DFT results

compound; space group; theory; result
TlIn₃Se₄(310) surface; I422; r2SCAN+rVV10; surface energy 0.4 J/m2
Ni₃Ga₇; Im3̄m; PBEsol; volume 14 Å³/atom